θ-Al2O3 [C2/m], vacancy of Al, in its lowest form at each charge; DFT-HSE06 (remark: a doubtful state; not checked against measurements); lowest principal value of the force dipole tensor at defect charge q = -3, Fermi level at the top of the valence band (positive when it dilates the crystal): -17.6 eV; intermediate principal value of the elastic dipole tensor (positive = expansive) for charge state -3, Fermi level at the VBM: 2.6 eV; elastic dipole tensor, max. principal value (q = -3, E_F at VBM, > 0 for expansion): 13.6 eV
GaN, Li interstitial, most favourable atomic arrangement for each defect charge; DFT-HSE06 (remark: not checked against measurements); lowest principal value of the force dipole tensor at defect charge q = +1, Fermi level at the top of the valence band (positive when it dilates the crystal): 4.3 eV; intermediate principal value of the elastic dipole tensor (positive = expansive) for charge state +1, Fermi level at the VBM: 7.1 eV; elastic dipole tensor, max. principal value (q = +1, E_F at VBM, > 0 for expansion): 7.1 eV
AlN, Hg-on-Al substitution, most favourable atomic arrangement for each defect charge; DD-r2SCAN (remark: not checked against measurements); lowest principal value of the force dipole tensor at defect charge q = -1, Fermi level at the top of the valence band (positive when it dilates the crystal): 11.1 eV; intermediate principal value of the elastic dipole tensor (positive = expansive) for charge state -1, Fermi level at the VBM: 18.9 eV; elastic dipole tensor, max. principal value (q = -1, E_F at VBM, > 0 for expansion): 18.9 eV
ferroelectric orthorhombic HfO₂, H–C complex (Hᵢ–C_{O}), most favourable atomic arrangement for each defect charge; DFT-HSE06 (remark: not checked against measurements); lowest principal value of the force dipole tensor at defect charge q = +1, Fermi level at the top of the valence band (positive when it dilates the crystal): 3.4 eV; intermediate principal value of the elastic dipole tensor (positive = expansive) for charge state +1, Fermi level at the VBM: 8.3 eV; elastic dipole tensor, max. principal value (q = +1, E_F at VBM, > 0 for expansion): 15.5 eV
3C-CSi [F4̄3m], B-on-C substitution, most favourable atomic arrangement for each defect charge; DFT-r2SCAN (remark: not checked against measurements); minimum principal component of the elastic dipole tensor for q = 0 (positive = expansive): 1.7 eV; intermediate eigenvalue of the elastic dipole tensor in charge state 0 (positive for lattice expansion): 9.5 eV; elastic dipole tensor, max. principal value (q = 0, > 0 for expansion): 9.5 eV
diamond cubic Si [Fd-3m], Al on Si's site next to interstitial F, in its lowest form at each charge; DFT-HSE06; minimum principal component of the elastic dipole tensor for q = 0 (positive = expansive): 7.7 eV; intermediate eigenvalue of the elastic dipole tensor in charge state 0 (positive for lattice expansion): 7.7 eV; elastic dipole tensor, max. principal value (q = 0, > 0 for expansion): 16.7 eV
β-Ga₂O₃, F–C complex (F_{O}–C_{O}), most favourable atomic arrangement for each defect charge; DD-r2SCAN (remark: not checked against measurements); lowest principal value of the force dipole tensor at defect charge q = +1, Fermi level at the top of the valence band (positive when it dilates the crystal): -2.6 eV; intermediate principal value of the elastic dipole tensor (positive = expansive) for charge state +1, Fermi level at the VBM: 12.7 eV; elastic dipole tensor, max. principal value (q = +1, E_F at VBM, > 0 for expansion): 13.9 eV
HfO₄Zr [Pc], H–W complex (Hᵢ–W_{Hf}), chemically ordered alloy, most stable configuration at every charge state; DD-r2SCAN (remark: the supercell may bias an open shell's anisotropy; not checked against measurements); lowest principal value of the force dipole tensor at defect charge q = -1, Fermi level at the top of the valence band (positive when it dilates the crystal): -1.8 eV; intermediate principal value of the elastic dipole tensor (positive = expansive) for charge state -1, Fermi level at the VBM: 3.2 eV; elastic dipole tensor, max. principal value (q = -1, E_F at VBM, > 0 for expansion): 12.6 eV
beta-Si3N4 [P63/m], vacancy of N, in its lowest form at each charge; DFT-HSE06 (remark: the supercell may bias an open shell's anisotropy; not checked against measurements); minimum principal component of the elastic dipole tensor for q = 0 (positive = expansive): -11.1 eV; intermediate eigenvalue of the elastic dipole tensor in charge state 0 (positive for lattice expansion): -3.6 eV; elastic dipole tensor, max. principal value (q = 0, > 0 for expansion): 4.4 eV
bixbyite In₂O₃, Zn interstitial, at the lowest point of the migration energy curve; DFT-r2SCAN (remark: not checked against measurements); lowest principal value of the force dipole tensor at defect charge q = +2, Fermi level at the top of the valence band (positive when it dilates the crystal): 7.5 eV; intermediate principal value of the elastic dipole tensor (positive = expansive) for charge state +2, Fermi level at the VBM: 7.5 eV; elastic dipole tensor, max. principal value (q = +2, E_F at VBM, > 0 for expansion): 11.7 eV
wurtzite ZnO [P63mc], interstitial Zn, in its lowest form at each charge; DFT-HSE06 (remark: not checked against measurements); lowest principal value of the force dipole tensor at defect charge q = +2, Fermi level at the top of the valence band (positive when it dilates the crystal): 9.8 eV; intermediate principal value of the elastic dipole tensor (positive = expansive) for charge state +2, Fermi level at the VBM: 14.2 eV; elastic dipole tensor, max. principal value (q = +2, E_F at VBM, > 0 for expansion): 14.2 eV
cubic diamond (C), vacancy–In complex (Vac_{C}–In_{C}), at the lowest point of the migration energy curve; DFT-r2SCAN (remark: this method missed its lab check); lowest principal value of the force dipole tensor at defect charge q = +1, Fermi level at the top of the valence band (positive when it dilates the crystal): 2.8 eV; intermediate principal value of the elastic dipole tensor (positive = expansive) for charge state +1, Fermi level at the VBM: 37.9 eV; elastic dipole tensor, max. principal value (q = +1, E_F at VBM, > 0 for expansion): 37.9 eV
GaInO₄Zn [P2/m], Zn-on-In antisite defect, cation-ordered structure, lowest-energy configuration for each charge state; DFT-r2SCAN (remark: not checked against measurements); lowest principal value of the force dipole tensor at defect charge q = -1, Fermi level at the top of the valence band (positive when it dilates the crystal): -7.4 eV; intermediate principal value of the elastic dipole tensor (positive = expansive) for charge state -1, Fermi level at the VBM: -5.7 eV; elastic dipole tensor, max. principal value (q = -1, E_F at VBM, > 0 for expansion): -4.8 eV